Task: estimate the r2SCAN+rVV10 result for monoclinic (P21/c) HfO2 with Ba on 3.12% of the cation sites and compensating vacancies on 1.56% of the O sites (clamped to the polar phase's (111) plane at +1% biaxial strain, in its own lowest orientation, one quasi-random Hf31BaO63 cell).
Answer: mass per unit volume 10.495 g cm⁻³ and effective frequency of the polar lattice vibrations 335 cm^-1

Q: What does r2SCAN+rVV10 give for wurtzite GaN doped with 4.17% B on the cation sites ((0001) layer biaxially strained by +3%, one Ga$_{46}$B$_{2}$N$_{48}$ quasirandom cell, no configurational averaging)?
A: The mass per unit volume is 5.848 g cm⁻³, the effective polar phonon frequency perpendicular to the c axis is 510 cm^-1 and the c-axis effective polar phonon wavenumber is 519 cm^-1.